[HSE06] monoclinic HfO2 (P21/c), S on O's site next to interstitial F, in its lowest form at each charge (remark: not checked against measurements): hydrostatic strain-induced shift in formation energy for charge state q = +1 at ΔV/V = -1.5%, with E_F at the valence band maximum = 292 meV, hydrostatic strain-induced shift in formation energy for charge state q = +1 at ΔV/V = +1.5%, with E_F at the valence band maximum = -269 meV, change in defect formation energy at -2% biaxial strain in the (001) plane for charge state +1, with the Fermi level at the VBM = 129 meV, ΔE_f (q = +1, E_F = E_VBM) at -1% strain under uniaxial stress along [100] = 72 meV, ΔE_f (q = +1, E_F = E_VBM) at +1% strain under uniaxial stress along [100] = -66 meV